Calculated properties

crystal	system	functional	remark	minimum He ion energy to give the threshold recoil [eV]	minimum Ne ion energy to give the threshold recoil [eV]	minimum Ar ion energy to give the threshold recoil [eV]	minimum Kr ion energy to give the threshold recoil [eV]	minimum Xe ion energy to give the threshold recoil [eV]	minimum electron energy to give the threshold recoil [keV]
surface obtained by adding 6.8 HCl units per nm² to clean Si(100) with p(2×2) dimer buckling	recoil ejection of Cl from the surface, outermost Cl atom with 1 Cl-Si bond to the surface, recoil along the outward surface normal, 1.18 nm² cell, 0 K	r2SCAN molecular dynamics	this method missed its lab check on differences between elements' cohesive energies; from the kinematics of one elastic head-on hit from behind, so not a sputtering threshold	12.9	5.07	4.71	5.61	7.01	70.9
initially adsorbate-free W(110) slab with Cl added at an areal density of 14.2 nm⁻²	recoil ejection of Cl from the surface, outermost Cl atom with 1 Cl-W bond to the surface, recoil along the outward surface normal, 0.85 nm² cell, 0 K	r2SCAN molecular dynamics	this method missed its lab check on differences between elements' cohesive energies; from the kinematics of one elastic head-on hit from behind, so not a sputtering threshold	12.4	4.89	4.54	5.41	6.75	68.5
Ru(0001), with a quarter layer of O in hcp hollows (2×2)	recoil ejection of O from the surface, PKA: outermost O with 3 O–Ru bonds to the surface, direction: outward normal, cell: 1.01 nm², temperature: 0 K	r2SCAN molecular dynamics	this method missed its lab check on differences between elements' cohesive energies; from the kinematics of one elastic head-on hit from behind, so not a sputtering threshold	9.58	6.21	7.51	11.4	15.8	42.9
clean (100)-oriented platinum surface	recoil ejection of Pt from the surface, θ = 0° kick along the outward normal to the uppermost atom (Pt, 8 Pt-Pt bonds), 1.23 nm² cell, 0 K	r2SCAN molecular dynamics	this method missed its lab check on differences between elements' cohesive energies; from the kinematics of one elastic head-on hit from behind, so not a sputtering threshold	90.2	20.9	12.6	8.45	7.39	441
clean amorphous InGaZnO$_4$ after addition of HF at 3.4 nm⁻²	recoil ejection of F from the surface, 1.16 nm² slab at 0 K, F launched along the outward normal from 0.90 Å below the top atom, 1 bond to substrate In	r2SCAN molecular dynamics	not checked against measurements; the fragment may still share charge with the slab where its flight was stopped; a weaker kick sends it skimming sideways, and might free it in the end; a learned potential made the glass; from the kinematics of one elastic head-on hit from behind, so not a sputtering threshold	10.9	6.28	7.18	10.4	14.2	51.7
fluorinated cubic bixbyite In$_2$O$_3$(111) with 3.4 bridging F/nm²	recoil ejection of F from the surface, recoil of the topmost F atom (2 F-In bonds to the surface) at 25° to the outward normal, random open azimuth, 1.78 nm² supercell at 0 K	r2SCAN molecular dynamics	not checked against measurements; a weaker kick sends it skimming sideways, and might free it in the end; from the kinematics of one elastic head-on hit from behind, so not a sputtering threshold	11.1	6.37	7.28	10.6	14.4	52.4
m-HfO$_2$(001), bare and reconstructed, then with O replaced by 2 Br at 0.9 per nm²	recoil ejection of Hf from the surface, 0 K, 1.06 nm² cell, Hf kicked outward along the normal, 5 Hf-O and 1 Hf-Br bonds to the surface, 1.92 Å below the topmost atom	r2SCAN molecular dynamics	not checked against measurements; may be off, as the trajectory didn't conserve energy well; it probably has to squeeze past another atom; a weaker kick sends it skimming sideways, and might free it in the end; from the kinematics of one elastic head-on hit from behind, so not a sputtering threshold	170	39.9	24.4	16.8	14.9	702